Computed values

We ran r2SCAN+rVV10 on the band of the scissor of CH2 bonded to C and Si (one mode per cell) at the reacting site before the step O-H* + O-Si(nPr)Cl2* → (O)2Si(nPr)Cl* + HCl (earlier: Si(nPr)Cl3 binds at O-H and loses Cl as HCl) on a-SiO$_{2}$ terminated by OH at an areal density of 4.1 nm⁻² (cell area 1.5 nm²) (remark: not checked against measurements; one small patch, and a learned potential made the glass) and found that its IR intensity per cell from the dynamic dipole normal to the surface is 0.1 km/mol.
We ran r2SCAN ΔSCF on r2SCAN+rVV10 geometries on an N atom (in C11H24HfN3; bonded to H, 2 C and Hf; donating an H bond to O) of reacted HfCp(NMe2)3 (turned into C11H24HfN3 (with H from the slab, on Hf and O)) on OH-terminated m-HfO$_{2}$(001) (7.6 bridging OH nm⁻²) (coverage 0.95 × 10¹⁴ cm⁻²) (remark: not checked against measurements; other products may be lower) and found that its N 1s core-level shift (CLS) vs. N bonded to 2 C and Hf in gas-phase CpHf(NMe2)3, averaged over 3 such atoms is 2.06 eV, its initial-state part of the N 1s shift relative to N bonded to 2 C and Hf in gaseous HfCp(NMe2)3, a mean over 3 such atoms is 2.69 eV and its final-state contribution to the N 1s core-level shift vs. N bonded to 2 C and Hf in gas-phase HfCp(NMe2)3, averaged over 3 such atoms is -0.63 eV.
When F_O in amorphous In-Ga-Zn-O (In:Ga:Zn = 1:4:1) (on a threefold O site with Ga neighbors at 1.81, 1.93 and 1.94 Å in the pristine host, Fermi energy at the conduction band edge, with respect to ½F$_{2}$ and ½O$_{2}$) is calculated with HSE06 hybrid DFT (remark: a learned potential made the glass; not checked against measurements; one site in one model), the defect formation energy, q = +1 is -0.29 eV.
When interstitial Mo in MgZnSe2 (P-4m2) (an ordered alloy) is calculated with DD-RSH-CAM (remark: a lower state may be missing; less sure for a partly filled d or f shell; this method missed its lab check), the acceptor ionization energy (0/-1) is 3.42 eV and the charge-state transition level (0/-1) under the CBM is 0.33 eV.
When hexagonal 2H-MoSe$_{2}$ (P63/mmc) with Mo sites 4.17% occupied by Ru (6.7×10²⁰ dopants/cm³) (bulk layered crystal, periodic neutral dopants, undoped r2SCAN+rVV10 lattice, site symmetry mm2, no SOC) is calculated with LAK on r2SCAN+rVV10 geometries (remark: not checked against measurements; another form is close in energy, and other methods may prefer it; other states lie between the host-like edges), the calculated change in the gap between the host-like VBM and CBM on doping is 0.073 eV.
When an O atom (bonded to Ru; one of 2 alike) of intact adsorbed RuO4 on bare anatase-phase TiO$_{2}$ (101) substrate (coverage 0.86 × 10¹⁴ cm⁻²) is calculated with HSE06 ΔSCF on r2SCAN+rVV10 geometries (remark: its lab check passed, but had no case like this; less sure, as electrons probably drifted into a level that the hole pulls down), the O 1s binding energy (referenced to the vacuum level of the adsorbate-free surface, calibrated to one measured line) is 538.22 eV and the O 1s binding energy shift relative to the substrate peak is 2.58 eV.
We ran r2SCAN meta-GGA on interstitial Mo in amorphous TaC (relaxation started from the biggest holes in the network, averaged over sites) (remark: not checked against measurements; a learned potential made the glass; an estimate, as the glass settled further at some sites; the glass settled further at some sites) and found that its solution energy with respect to elemental bulk Mo is -0.24 eV.
When AlP (aluminum phosphide) (F$\bar{4}$3m) ([110] tensile deformation with full transverse and shear relaxation) is calculated with r2SCAN meta-GGA (remark: not checked against measurements), the engineering tensile strain at peak stress is 27.5 %.
When Ir on Pb's site in rock-salt PbSe (Fm-3m) is calculated with HSE06 hybrid DFT (remark: this method missed its lab check), the maximum stable charge state is 1 e and the minimum stable charge q$_{min}$ is 0.00 e.
When the gas-phase reaction Pt(CH$_{3}$)$_{2}$(CO)$_{2}$ + CH$_{3}$CH$_{2}$OH → Pt(CH$_{3}$CH$_{2}$O)(CH$_{3}$)(CO)$_{2}$ + CH$_{4}$ is calculated with ωB97M-V//ωB97X-D3(BJ), the Eckart tunneling correction factor for the highest transition state at 100 °C is 5.9, the Eckart tunneling correction factor for the highest transition state at 200 °C is 2.6, the Eckart tunneling correction factor for the highest transition state at 300 °C is 1.9 and the Eckart tunneling correction factor for the highest transition state at 400 °C is 1.5.
We ran LAK on r2SCAN+rVV10 geometries on hexagonal 2H-WS$_{2}$ (P63/mmc) with S sites 1% occupied by N (3.7×10²⁰ dopants/cm³) (non-SOC calculation, bulk layered phase, ordered array of charge-neutral dopants, undoped lattice constants from r2SCAN+rVV10) (remark: not checked against measurements) and found that its height of the valence-band maximum (VBM) above the Fermi energy is 0.203 eV and its depth of E$_{F}$ below the CB edge is 1.321 eV.
We ran r2SCAN meta-GGA on an O atom (bonded to 4 Ga; 3.22 Å from the defect) at interstitial H (charge -1; as a hydroxyl; nearest metals Ga at 2.6 Å, In at 2.7 Å, Ga at 2.8 Å, Ga at 3.1 Å and Ga at 3.2 Å) in In-Ga-O in the amorphous phase (In:Ga at. ratio 1:5) (remark: not checked against measurements; a learned potential made the glass; metals trap two of the electrons, and in HSE06 such forms are almost never as stable as charge +1; includes a lasting rearrangement of the glass; without the cell's charged background, about 0.2 eV higher per unit of positive charge; with the core hole its sign may differ) and found that its initial-state O 1s core-level binding energy shift relative to the O average in the defect-free film is -0.07 eV and its ΔE$_{B}$(O 1s, initial state) with respect to the same site in the defect-free cell is 0.15 eV.
We ran PBEsol on rescaled r2SCAN geometries on carbon trapped by the nitrogen vacancy in WN (tungsten mononitride) (Pm$\bar{3}$m) (C coordinated by 4 W, vacancy formation energy included, referenced to diamond and elemental N) (remark: not checked against measurements) and found that its energy of solution ΔE$_{sol}$ (ZPE not included) is 2.38 eV.
When K$_{Pb}$ in macedonite (lead titanate) is calculated with r2SCAN with HSE06 band edges (remark: this method missed its lab check), the maximum stable charge state is 0.00 e and the minimum stable charge q$_{min}$ is -1 e.
We ran optB88-vdW//rev-vdW-DF2 on CH$_{2}$CH(CH$_{2}$)O* → CH$_{2}$CH(CH)O* + H* on Rh(100) (remark: not checked against measurements) and found that its reaction energy E$_{rxn}$, non-interacting separate adsorbates is 0.18 eV.
When an extra In atom in amorphous LaAlO3 (mean over cells' lowest sites) is calculated with r2SCAN+rVV10 on r2SCAN geometries (remark: not checked against measurements; a learned potential made the glass; charge or spin leaves the guest in some cells), the charge-state transition level (+1/0) referenced to the VBM is 3.49 eV.
We ran PBEsol ΔSCF on r2SCAN+rVV10 geometries on an O atom (in O2Ru; bonded to Ru, and to Si of the surface) of reacted RuO4 (split into O2Ru (on Si) and 2 × O (on Si)) on 2×1-reconstructed Si(100) slab with both atoms of every dimer singly F-terminated (coverage 0.85 × 10¹⁴ cm⁻²) (remark: its lab check passed, but had no case like this; other products may be lower; less sure, as electrons probably drifted into a level that the hole pulls down) and found that its O 1s binding energy (referenced to the vacuum level of the adsorbate-free surface, calibrated to one measured line) is 537.08 eV.
We ran PBEsol ΔSCF on r2SCAN geometries on a nearest-neighbor v$_{N}$–Si$_{B}$ pair in h-boron nitride (P6$_{3}$/mmc) (at the measured lattice, charge -2, atom: B with 2 N at 1.43 to 1.48 Å and 1 Si at 1.94 Å, 1.9 Å from the defect) (remark: such values missed their lab check, which had only other elements) and found that its B 1s core-level shift relative to the perfect crystal is -3.90 eV.
When tetragonal (P42/nmc) ZrO2 (clamped to the polar phase's (011) plane at +3% biaxial strain, in its own lowest orientation) is calculated with HSE06 on r2SCAN+rVV10 geometries (remark: not checked against measurements; the tetragonal cell is distorted, and is tetragonal only on average), the calculated bandgap energy is 5.44 eV.
When a Ga atom (bonded to 4 O; 3.29 Å from the defect) at an O vacancy holding two H (charge +2; as one H on metal and a hydroxyl; the missing O was bonded to 1 Ga and 3 Zn; nearest metals Ga at 1.6 Å, Zn at 2.1 Å, Zn at 2.1 Å, Zn at 2.6 Å and In at 3.4 Å) in amorphous indium gallium zinc oxide with an atomic ratio of In:Ga:Zn = 1:3:6 is calculated with HSE06 on r2SCAN geometries (remark: such values missed their lab check; a learned potential made the glass; the sign means little, as η is near 1), the ⁷¹Ga quadrupolar coupling constant C_Q is -13.5 MHz.
When the reaction IrCp(CO)2* → Ir(cyclo[CCHCHCHCH])(CO)2* + H* on Ir(111) precovered with 5.0 O per nm² (surface cell area 1.61 nm²) is calculated with harmonic transition-state theory on r2SCAN+rVV10//rev-vdW-DF2 (remark: the same calculation in rev-vdW-DF2 missed its lab check on clean surfaces' barriers; may be too fast, as any rise to the separated fragments isn't counted), the log10 of the unblocked reaction probability per gas-surface encounter at 300 °C (no blocking by the layer) is 0.0.
We ran B3LYP-D4/C-PCM on B-O bond cleavage in the borosilicate glass cluster model B(OH)F-OSi(OH)$_{3}$ by two HF molecules in aqueous solution (1 M pre-complexed etchant, +3 explicit H2O, associative route) (remark: this method missed its lab check; rough, as its top isn't a saddle; a lower path may exist) and found that its ΔG at 25 °C from the lower to the upper of the two points defining the ωB97M-V barrier is 48.3 kJ/mol.
When In migration by the vacancy mechanism in Ti3SiC2 (P63/mmc) (on Si's site, paired with a vacancy of Si) is calculated with PBEsol on r2SCAN geometries (remark: not checked against measurements), the solute–vacancy binding enthalpy at 0 K (positive when the pair is bound) is -0.01 eV.
When an O atom (bonded to 2 In and 1 Ga; 3.44 Å from the defect) at an O vacancy holding one H (charge +1; as H on metal; the missing O was bonded to 2 In, 1 Ga and 1 Zn; nearest metals In at 2.0 Å, In at 2.1 Å, Ga at 2.7 Å, Zn at 2.9 Å and Zn at 3.0 Å) in amorphous In-Ga-Zn oxide (In:Ga:Zn = 3:2:1) is calculated with HSE06 on r2SCAN geometries (remark: such values missed their lab check; a learned potential made the glass), the NQCC C_Q for ¹⁷O is 4.30 MHz.